Simulation summary

When a (101) slab of LaMn2Ge2 (I4/mmm, No. 139) (d_slab = 7.6 Å) is calculated with PBE, the WF is 4.34 eV.
When the (0001) surface of TaSi (P63/mmc) (19.7 Å film) is calculated with PBEsol, the WF is 4.76 eV.
When a two-dimensional (2D) nanosheet of ordered Zr0.5Ti0.5Se2 is calculated with PBEsol, the WF is 5.33 eV.
We ran PBEsol on a (110) film of WO2 (about 10 Å thick, with S for the outermost O) and found that its WF is 4.81 eV.